Q: What does DFT-PBEsol give for the band of the rock of CH3 bonded to N (mixed with the rock of CH3 bonded to C; the 3rd highest in wavenumber of 3 such; 2 modes per cell) at the reacting site after the step Hf(NEtMe)4 → Hf(NEtMe)3* + NEtMe* on pristine β-Si3N4(0001) (1.5 nm² cell) (remark: not checked against measurements; the product may have lower forms; rough, from few k-points)?
A: The infrared intensity (per cell, summed over both in-plane directions) is 4.3 km/mol.

Task: estimate the r²SCAN+rVV10 result for the band of the rock of CH3 bonded to C (mixed with the C-C stretch of CH3 bonded to C; 2 modes per cell) at the reacting site before the step O-Ru(EtCp)* + N2H4 → O-Ru(NHNH2)* + EtCpH (earlier: Ru(EtCp)(dmpd) binds at O-H and loses dmpd as Hdmpd; dmpd = 2,4-dimethylpentadienyl) on α-cristobalite SiO2(101) surface with 4.9 single silanol groups per nm² (1.6 nm² cell) (remark: not checked against measurements).
Answer: infrared intensity (per cell, field normal to the surface) 1.8 km/mol

Task: estimate the DFT-PBEsol result for the band of the Si-H stretch of SiH bonded to Ge and two Si (one mode per cell) beside the reacting site before the step SiHCl3(g) → SiHCl2* + Cl* (at two bonded surface atoms (bare Ge and bare Ge)) on Si(110) slab with H atoms on the remaining surface sites (1.3 nm² cell) (remark: not checked against measurements).
Answer: infrared intensity (per cell, field normal to the surface) 8.6 km/mol

Task: estimate the r²SCAN+rVV10 result for the band of the bend of OH bonded to two Hf (the lower in wavenumber of 2 such; one mode per cell) at the reacting site after the step O-H* + ZrCl4 → O-ZrCl3* + HCl on OH-covered monoclinic HfO2(-111) (2.3 terminal OH nm⁻², 2.3 bridging OH nm⁻²) (1.3 nm² cell) (remark: not checked against measurements; the product may have lower forms).
Answer: infrared intensity (per cell, field normal to the surface) 17 km/mol

Task: estimate the rev-vdW-DF2 result for the band of the Ga-O stretch of O bonded to Ga, In and Sn (mixed with the Sn-O stretch of O bonded to Ga, In and Sn; one mode per cell) at the reacting site before the step O-SnMe3* + H2O → O-SnMe2(OH)* + CH4 (earlier: SnMe4 binds at O-H and loses Me as CH4) on amorphous InGaZnO4 with 6.9 OH per nm² (1.2 nm² cell) (remark: not checked against measurements; one small patch, and a learned potential made the glass).
Answer: infrared intensity (per cell, field normal to the surface) 80 km/mol

Q: What does rev-vdW-DF2 give for the band of the Al-O stretch of OH bonded to Al and Hf (one mode per cell) at the reacting site after the step O-H* + Hf(NMe2)4 → O-Hf(NMe2)3* + HNMe2 on AlN(10-10), with one OH on each top Al and one H on each top N (0.9 nm² cell) (remark: not checked against measurements; the product may have lower forms)?
A: The infrared intensity (per cell, field normal to the surface) is 32 km/mol.